First-principles data

| Crystal | Symmetry | Method | Result |
|---|---|---|---|
| Ir6RuFe5 | Immm, no. 71 | r2SCAN | EFG asymmetry parameter η at the Ru site 0.77 |
| Ag4YLa5 | P4/mmm, no. 123 | r2SCAN | EFG asymmetry parameter η at the Y site 0.00 |
| HgAg2SiSe2S2 | Fmm2, no. 42 | r2SCAN | EFG asymmetry parameter η at the Si site 0.67 |
| IrMnCuS4 | Imma, no. 74 | r2SCAN | EFG asymmetry parameter η at the Cu site 0.26; EFG asymmetry parameter η at the Mn site 0.14 |
| Au9Hf | C2/m, no. 12 | r2SCAN | EFG asymmetry parameter η at the Hf site 0.49 |
| IrPtCuS4 | Imma, no. 74 | r2SCAN | EFG asymmetry parameter η at the Cu site 0.57; principal EFG component V_zz at the Ir site -12.4 ×10²¹ V/m²; EFG asymmetry parameter η at the Ir site 0.20 |
| OsHfP | P-62m, no. 189 | r2SCAN | EFG asymmetry parameter η at the Hf site 0.70; principal EFG component V_zz at the Os site 2.16 ×10²¹ V/m²; EFG asymmetry parameter η at the Os site 0.52 |
| HgLa2O2S2 | P42/nmc, no. 137 | r2SCAN | EFG asymmetry parameter η at the La site 0.02; principal EFG component V_zz at the Hg site -5.59 ×10²¹ V/m²; EFG asymmetry parameter η at the Hg site 0.00 |
| AuPdZr2 | P4/mmm, no. 123 | r2SCAN | EFG asymmetry parameter η at the Zr site 0.19 |
| CdBa2Li2 | Immm, no. 71 | r2SCAN | EFG asymmetry parameter η at the Li site 0.88; magnitude of the Li quadrupole coupling constant 0.102 MHz; Li NQR frequency ν_NQR (highest line) 0.057 MHz |
| Pd2IrTe2 | Ibam | r2SCAN | EFG asymmetry parameter η at the Pd site 0.42; principal EFG component V_zz at the Ir site 6.30 ×10²¹ V/m²; EFG asymmetry parameter η at the Ir site 0.86 |
| AuAgMg | Imm2, no. 44 | r2SCAN | EFG asymmetry parameter η at the Mg site 0.27 |